Simulation summary

We ran r²SCAN+U and HSE06 on Dy2Mo2O7 (I41/a) and found that its highest polar longitudinal frequency is 684 cm-1.
When LiSr2SiO4F (P21/m) is calculated with r²SCAN, the highest polar longitudinal frequency is 1054 cm-1.